Simulation summary

crystal, method, remark, result
"cubic Ir (100)/tetragonal RuO₂ (110), fit 3", r²SCAN+rVV10, -, interface separation energy 2.72 J/m²; shortest interatomic distance across the interface 1.86 Å; work function of Ir minus that of RuO₂ 0.223 eV
cubic HfN (100)/tetragonal Mg₂NF (001), r²SCAN+rVV10, this method failed a lab check: work of separation, interface separation energy 0.858 J/m²
hexagonal Tb (0001)/triclinic HfZrO₄ (110) [baddeleyite (110)], r²SCAN+rVV10, this method failed a lab check: work of separation, interface separation energy 1.98 J/m²
cubic TbAs (100)/monoclinic CuAl (001), r²SCAN+rVV10, -, interface separation energy 1.73 J/m²; shortest interatomic distance across the interface 2.53 Å; work function of TbAs minus that of CuAl -0.518 eV
hexagonal Zr₂InN (0001)/tetragonal Fe₂B (211), r²SCAN+rVV10, -, interface separation energy 4.77 J/m²; shortest interatomic distance across the interface 2.33 Å; work function of Zr₂InN minus that of Fe₂B -0.232 eV
orthorhombic ZnSiN₂ (010)/tetragonal HfO₂ (001), r²SCAN+rVV10, -, interface separation energy 3.24 J/m²; shortest interatomic distance across the interface 1.65 Å; interfacial dipole energy -0.252 eV
monoclinic CoGe (100)/cubic NiSi₂ (111), r²SCAN+rVV10, -, interface separation energy 2.50 J/m²; shortest interatomic distance across the interface 2.21 Å; work function of CoGe minus that of NiSi₂ 0.110 eV
R-3m La2GeI2(0001) on Fddd Sc2S3(001), r²SCAN+rVV10, -, interface separation energy 0.263 J/m²; shortest interatomic distance across the interface 3.46 Å; interfacial dipole energy -0.382 eV